Crystal	Space group	System	Method	Result
HfTi₂PtS₈	C2/m	-	PBEsol+DMFT	largest lasting moment of a d shell in the paramagnet 0.000 μB; largest instantaneous moment of a d shell 1.429 μB
Ni₅Si	Cmmm	-	PBEsol+DMFT	largest lasting moment of a d shell in the paramagnet 0.150 μB; largest instantaneous moment of a d shell 1.017 μB; mass enhancement of the quasiparticles 1.669
C15 YNi₂	-	calculated on the CmNi2 crystal lattice	PBEsol+DMFT	largest lasting moment of a d shell in the paramagnet 0.043 μB; largest instantaneous moment of a d shell 1.020 μB; mass enhancement of the quasiparticles 1.231
Zr₂Co₂NiPd	C2/m	-	PBEsol+DMFT	largest lasting moment of a d shell in the paramagnet 0.267 μB; largest instantaneous moment of a d shell 1.493 μB; mass enhancement of the quasiparticles 1.338
CaRuNiGa₂	I-4m2	-	PBEsol+DMFT	largest lasting moment of a d shell in the paramagnet 0.073 μB; largest instantaneous moment of a d shell 1.440 μB; mass enhancement of the quasiparticles 1.126
ThCr2Si2-type SrCo₂Si₂	-	-	PBEsol+DMFT	largest lasting moment of a d shell in the paramagnet 0.107 μB; largest instantaneous moment of a d shell 1.353 μB; mass enhancement of the quasiparticles 1.211
Ti₃TaN	Pm-3m	-	PBEsol+DMFT	largest lasting moment of a d shell in the paramagnet 0.074 μB; largest instantaneous moment of a d shell 1.563 μB; mass enhancement of the quasiparticles 1.127
V2Se3Te	P-6m2	-	PBEsol+DMFT	largest lasting moment of a d shell in the paramagnet 0.832 μB; largest instantaneous moment of a d shell 2.043 μB; mass enhancement of the quasiparticles 1.754
CoSF	P3m1	-	PBEsol+DMFT	largest lasting moment of a d shell in the paramagnet 0.000 μB; largest instantaneous moment of a d shell 1.372 μB
VTa2NbC4	Pmmm	-	PBEsol+DMFT	largest lasting moment of a d shell in the paramagnet 0.270 μB; largest instantaneous moment of a d shell 1.788 μB; mass enhancement of the quasiparticles 1.160
L21 TaNi₂Al	-	ε_biax = +0.5% in the (001) plane	PBEsol+DMFT	largest lasting moment of a d shell in the paramagnet 0.061 μB; largest instantaneous moment of a d shell 1.018 μB; mass enhancement of the quasiparticles 1.194
CaMn₂P₂	P-3m1	under uniaxial strain of -0.75% in the [0001] direction	PBEsol+DMFT	largest lasting moment of a d shell in the paramagnet 2.911 μB; largest instantaneous moment of a d shell 3.233 μB